Crystal  System  Method  Remark  Result
perovskite BaTiO3 with 2 Ba replaced by Na and 2 Ti by Ta in a supercell of 8 formula units  one SQS supercell relaxed to zero stress, Cm symmetry  DFT-PBEsol  not checked against measurements  frequency of the lowest optical mode at Γ in the 40-atom cell without LO-TO splitting 84 1/cm; highest Γ-point optical phonon frequency (40-atom cell, without LO-TO splitting) 865 1/cm
rutile-type TiO2 with 2 Sc and 1 Mo substituted on the Ti sublattice per 16-formula-unit cell  space group Cm, lowest-energy configuration sampled, fully relaxed at zero pressure  DFT-PBEsol  not checked against measurements; the rutile cell can't hold a distortion that may lower it; functionals give different space groups  frequency of the lowest optical mode at Γ in the 48-atom cell without LO-TO splitting 26 1/cm; highest Γ-point optical phonon frequency (48-atom cell, without LO-TO splitting) 831 1/cm
perovskite phase of LaLuO3  epitaxial (111) film, in-plane biaxial strain of 0%, orthorhombic Pnma  DFT-PBEsol  not checked against measurements  frequency of the lowest optical mode at Γ in the 20-atom cell without LO-TO splitting 76 1/cm; highest Γ-point optical phonon frequency (20-atom cell, without LO-TO splitting) 648 1/cm
rutile-type TiO2 with 1 In and 1 Sb substituted on the Ti sublattice per 16-formula-unit cell  space group Cm, lowest-energy configuration sampled, fully relaxed at zero pressure  DFT-PBEsol  not checked against measurements; the rutile cell can't hold a distortion that may lower it  frequency of the lowest optical mode at Γ in the 48-atom cell without LO-TO splitting 20 1/cm; highest Γ-point optical phonon frequency (48-atom cell, without LO-TO splitting) 796 1/cm
rutile TiO2/HfO2 (101) superlattice  layers alternately 3 and 1 cation planes thick, stress-free, Pc space group  DFT-PBEsol  not checked against measurements; the rutile cell can't hold a distortion that may lower it  frequency of the lowest optical mode at Γ in the 48-atom cell without LO-TO splitting 58 1/cm; highest Γ-point optical phonon frequency (48-atom cell, without LO-TO splitting) 808 1/cm
(Pb, H) co-doped anatase TiO2 (1 Pb_Ti + 2 H_i in 16 f.u.)  space group C2, fully optimized lattice, most stable atomic arrangement found  DFT-PBEsol  not checked against measurements  frequency of the lowest optical mode at Γ in the 50-atom cell without LO-TO splitting 47 1/cm; highest Γ-point optical phonon frequency (50-atom cell, without LO-TO splitting) 3441 1/cm
perovskite BaTiO3 with 1 Sc for Ti and 1 Nb for Ti in 8 formula units  lowest arrangement found, stress-free, space group Cm  DFT-PBEsol  not checked against measurements  frequency of the lowest optical mode at Γ in the 40-atom cell without LO-TO splitting 93 1/cm; highest Γ-point optical phonon frequency (40-atom cell, without LO-TO splitting) 794 1/cm
perovskite-type BaTiO3 with 2 Ba replaced by K and 1 O removed, per 8 formula units  space group Cm, lowest-energy configuration sampled, fully relaxed at zero pressure  DFT-PBEsol  not checked against measurements  frequency of the lowest optical mode at Γ in the 39-atom cell without LO-TO splitting 94 1/cm; highest Γ-point optical phonon frequency (39-atom cell, without LO-TO splitting) 850 1/cm
cell of 16 CaO formula units in the NaCl structure with 8 Zn substituting for Ca  one quasirandom arrangement, vanishing stress tensor, sp. gr. P1  DFT-PBEsol  not checked against measurements  frequency of the lowest optical mode at Γ in the 32-atom cell without LO-TO splitting 63 1/cm; highest Γ-point optical phonon frequency (32-atom cell, without LO-TO splitting) 568 1/cm